Calculated properties

Cs2PtNpO6 (space group I4/mmm) by r²SCAN => formation enthalpy -2.0 eV atom⁻¹
monoclinic rubidium actinium neptunium sulfide (Rb2Ac2NpS6) (space group C2/m, No. 12) by r2SCAN+rVV10 => electron effective mass m* 8.80 m_0